First-principles data

[r²SCAN] Ca3AlAs3 (Pnma, no. 62), T = 300 K: percentage ratio of third-order to harmonic forces under classical thermal sampling = 19, % of heat-carrying phonon scattering from 4ph processes = 7, percent of lattice heat conduction due to interband phonon tunneling = 10